Calculated properties

intermetallic Ta₆FeIn (space group Pm3̄) was studied in r2SCAN meta-GGA, where its shortest Ta–Ta distance equals 2.53 Å, its dNN(Ta–Fe) equals 2.89 Å and its dNN(Ta–In) equals 2.92 Å.